Calculated properties

Ga4GeSb2Se in I-42m, tetragonal | r²SCAN and r²SCAN+rVV10 | ε_inf: 14.4 | ionic permittivity: 2.72 | refr. index: 3.80 | double refraction: 0.051 | reflectance in the transparent region below the gap: 0.340 | αe: 40.6 Å³ per formula unit
Ge4SiS6 in Cc, monoclinic | r²SCAN and r²SCAN+rVV10 | ε_inf: 7.43 | ionic permittivity: 5.83 | refr. index: 2.73 | double refraction: 0.188 | reflectance in the transparent region below the gap: 0.215 | αe: 42.4 Å³ per formula unit
Al2Zn3S6 in R3, rhombohedral | HSE06 | ε_inf: 4.73 | refr. index: 2.18 | double refraction: 0.024 | reflectance in the transparent region below the gap: 0.137 | αe: 30.2 Å³ per formula unit
zinc phosphorus triselenide (Zn2P2Se6) in R-3, rhombohedral | HSE06 | ε_inf: 7.23 | refr. index: 2.69 | double refraction: 0.643 | reflectance in the transparent region below the gap: 0.209 | αe: 36.7 Å³ per formula unit
TiBa2OF6 in Cc, monoclinic | HSE06 | ε_inf: 2.63 | refr. index: 1.62 | double refraction: 0.135 | reflectance in the transparent region below the gap: 0.056 | αe: 12.9 Å³ per formula unit
Al2Y6SiS14 in P3, trigonal | r²SCAN | ε_inf: 6.34 | ionic permittivity: 9.71 | refr. index: 2.52 | double refraction: 0.027 | reflectance in the transparent region below the gap: 0.186 | αe: 73.8 Å³ per formula unit
MnTl2GeTe4 in I-42m, tetragonal | HSE06 | ε_inf: 11.0 | refr. index: 3.32 | double refraction: 0.067 | reflectance in the transparent region below the gap: 0.289 | αe: 45.6 Å³ per formula unit
DyBi2O4Br in P4/mmm | HSE06 | ε_inf: 5.13 | refr. index: 2.27 | double refraction: 0.157 | reflectance in the transparent region below the gap: 0.150 | αe: 19.2 Å³ per formula unit
V8BaO16 in P-1, triclinic | HSE06 | ε_inf: 5.75 | refr. index: 2.40 | double refraction: 0.184 | reflectance in the transparent region below the gap: 0.169 | αe: 42.6 Å³ per formula unit
TlVO3 in Pbcm | HSE06 | ε_inf: 4.07 | refr. index: 2.02 | double refraction: 0.059 | reflectance in the transparent region below the gap: 0.114 | αe: 10.1 Å³ per formula unit
Ba2Al2O5 in Imma | r²SCAN (remark: has imaginary modes) | ε_inf: 3.71 | refr. index: 1.93 | double refraction: 0.004 | reflectance in the transparent region below the gap: 0.100 | αe: 13.9 Å³ per formula unit | ωLO,max: 939 1/cm
chromium sulfide bromide (CrSBr) in Pmmn, orthorhombic | r²SCAN+rVV10 and HSE06 | ε_inf: 6.40 | ionic permittivity: 2.70 | refr. index: 2.53 | double refraction: 0.697 | reflectance in the transparent region below the gap: 0.188 | αe: 10.2 Å³ per formula unit